1. ZrNbAl (space group #194): RPA@r2SCAN formation energy per atom -0.33 eV atom⁻¹
2. Ga2S5 (space group #87): PBEsol formation energy per atom -0.40 eV atom⁻¹
3. VW (space group #221): RPA@r2SCAN formation energy per atom -0.03 eV atom⁻¹
4. Y3Ag2Ga (space group #123): r²SCAN formation energy per atom -0.46 eV atom⁻¹
5. BaCa2O3 (space group #71): LDA formation energy per atom -3.21 eV atom⁻¹
6. Sc2Te2O6ClF (space group #6): SevenNet-l3i5+D3(BJ) (machine-learned potential) formation energy per atom -2.19 eV atom⁻¹
7. Li5NI2 (space group Immm): PET-OMAD-S (machine-learned potential) formation energy per atom -0.91 eV atom⁻¹
8. InAl5Sb6 (space group #156): PBEsol formation energy per atom -0.10 eV atom⁻¹
9. VAlC2 (space group #156): HSE06 (remark: doubtful: it relaxed to a cell whose proportions differ from the given one's by over 8%) formation energy per atom 0.02 eV atom⁻¹
10. YAgSSe (space group #166): LDA (remark: doubtful: it includes the strain energy of another functional's geometry) formation energy per atom -1.28 eV atom⁻¹
11. La2Ge2Te (space group #166): PET-OMAD-S (machine-learned potential) formation energy per atom -1.08 eV atom⁻¹
12. YPdZn (space group Cmcm): BEEF-vdW formation energy per atom -0.72 eV atom⁻¹
13. Ni6In5Sn (space group #155): r2SCAN+rVV10 formation energy per atom -0.08 eV atom⁻¹
14. CoNiCu8 (space group P2/m): r²SCAN formation energy per atom 0.04 eV atom⁻¹
15. CsAgAsCl6 (space group #5): LDA (remark: doubtful: it includes the strain energy of another functional's geometry) formation energy per atom -1.00 eV atom⁻¹
16. Hf4InGaC2 (space group P-6m2): SevenNet-0 (machine-learned potential) formation energy per atom -0.77 eV atom⁻¹
17. MgAgSb (space group #186): r²SCAN formation energy per atom -0.22 eV atom⁻¹
18. Sr3Zn (space group #123): HSE06 (remark: doubtful: it includes the strain energy of another functional's geometry) formation energy per atom -0.07 eV atom⁻¹
19. Sr2CaSe3 (space group #164): SCAN formation energy per atom -2.31 eV atom⁻¹
20. Ba4NaCuO6 (space group #12): MACE-MPA-0 (machine-learned potential) formation energy per atom -2.14 eV atom⁻¹
21. SrZn5 (space group #191): LDA formation energy per atom -0.11 eV atom⁻¹
22. CaZnAl6 (space group #123): vdW-DF-cx formation energy per atom -0.10 eV atom⁻¹
23. Zr3S3Se2Te (space group #156): PET-MAD-S 1.6 (machine-learned potential) (remark: doubtful: it includes the strain energy of another functional's geometry) formation energy per atom -1.61 eV atom⁻¹
24. Ca2Hf3O8 (space group #12): PBEsol formation energy per atom -3.41 eV atom⁻¹
25. In3Ir2Ag (space group P4/mmm): LAK formation energy per atom -0.09 eV atom⁻¹
26. Ge2Bi2TeSe5 (space group #8): r2SCAN+rVV10 (remark: doubtful: it includes the strain energy of another functional's geometry) formation energy per atom -0.34 eV atom⁻¹
27. MoGeC2 (space group P3m1): r²SCAN formation energy per atom 0.44 eV atom⁻¹
28. ZnPd5As (space group #123): HSE06 formation energy per atom -0.59 eV atom⁻¹
29. ordered ZrIn0.5Al0.5 (space group #119): rev-vdW-DF2 formation energy per atom -0.34 eV atom⁻¹
30. TaNiAl (space group Imma): optPBE-vdW formation energy per atom -0.44 eV atom⁻¹
31. Ba6ZrTe3Se5 (space group #42): HSE06 (remark: doubtful: it includes the strain energy of another functional's geometry) formation energy per atom -2.00 eV atom⁻¹
32. Sr2CoZnO2Se2 (space group #156): r2SCAN+rVV10 (remark: not the ground state) formation energy per atom -1.90 eV atom⁻¹